Calculated properties

[r²SCAN+D4] (PHClF)(PCl2F) (P1): formation energy = -1.2 eV/atom
[r2SCAN meta-GGA] hexagonal SnAgGd (P6_3mc, #186): formation energy = -0.6 eV/atom
[r2SCAN meta-GGA] tetragonal MnTh2Si2 (P4/mbm, #127): formation energy = -0.6 eV/atom
[r2SCAN meta-GGA] LiPb2CuO4 (I4mm): formation energy = -1.1 eV/atom